Computed values

With HSEsol, we obtain for Co1 Pt1 Ti1 Zn1 (F-43m, #216) (remark: not the ground state) a calculated VBM–CBM gap of 0.0 eV.

Calculations on Al1 Ir1 O4 (I4$_{1}$md, #109) with r²SCAN-L yield a calculated VBM–CBM gap of 0.0 eV.

With revTPSS, we obtain for Ge1 Si1 Ta2 (Pmmm, #47) a calculated VBM–CBM gap of 0.0 eV.

Calculations on Ga6 In1 N7 (R3m, #160) with DFT-HSE06 yield a calculated VBM–CBM gap of 1.9 eV.

With HSE06+D3, we obtain for C$_{14}$H$_{12}$O$_{8}$S$_{4}$ (P-1, #2) (+2% equibiaxial strain in (001)) a calculated VBM–CBM gap of 1.8 eV.

Calculations on Ag1 Au1 S4 Si1 Zn1 (I-4, #82) with MN15 yield a calculated VBM–CBM gap of 3.6 eV.

Calculations on Ga1 Ni1 O6 Si2 (R3, #146) (R3 configuration, 46% heteroatomic pairs) with DFT-HSE06 yield a calculated VBM–CBM gap of 0.0 eV.

Calculations on Fe1 Mn4 Pd4 Pt1 (P4mm, #99) (at the lattice parameters of Mn$_{4}$FePtNi$_{4}$) with DFT-r2SCAN yield a calculated VBM–CBM gap of 0.0 eV.

Calculations on Nb1 S4 Ta1 (R3m, #160) with r²SCAN+D3(BJ) yield a calculated VBM–CBM gap of 0.0 eV.

Calculations on B4 C1 Cl6 O1 (R3m, #160) (under 1.5 GPa pressure) with evGW0@PBEsol yield a calculated VBM–CBM gap of 6.9 eV.

With DFT-PBEsol, we obtain for Ir4 Mo1 Ti3 (R-3m, #166) (at the lattice parameters of Ti$_{3}$MoCo$_{4}$) a calculated VBM–CBM gap of 0.0 eV.

Calculations on HgS (mercuric sulfide) (I-4m2, #119) with DFT-HSE06 yield a calculated VBM–CBM gap of 0.4 eV. When HgS (α (cinnabar, hexagonal), P3121) is measured, the band gap is 2.0 eV.

Calculations on Ba2 Br1 P1 (R-3m, #166) with DFT-HSE06 yield a calculated VBM–CBM gap of 2.0 eV.

Calculations on Sc3Sb2Te (P63/mmc) (+2% uniaxial strain along [1-100]) with DFT-HSE06 yield a calculated VBM–CBM gap of 0.0 eV.

Calculations on Rh4CuAl5 (P4/mmm) with DFT-HSE06 yield a calculated VBM–CBM gap of 0.0 eV.

Calculations on Au1 Hg3 Sr2 (Imm2, #44) with MS-PBEl yield a calculated VBM–CBM gap of 0.0 eV.